First-principles data

Compound & Space group & Theory & Remark & Formation energy [eV/atom] \\
\hline
MgHg2ZnS4 & R3m & PET-OMAD-S (machine-learned potential) & - & -0.63 \\
InGaSbAs & Pm & MS0 & doubtful: it includes the strain energy of another functional's geometry & -0.17 \\
Li2CdSiSe3Te & Cm & DFT-PBEsol & - & -0.71 \\
Al3TiRh4 & P4/mmm & PET-OMat-S (machine-learned potential) & - & -1.03 \\
La2AgSi & Fm-3m & r²SCAN+D3(BJ) & - & -0.48 \\
MnGaAl & P4_2/mmc & SevenNet-l3i5 (machine-learned potential) & - & -0.29 \\
MgPtIn & I4mm & DFT-r2SCAN & - & -0.59 \\
Ge2Sn5C & Pmm2 & SOGGA & - & 0.39 \\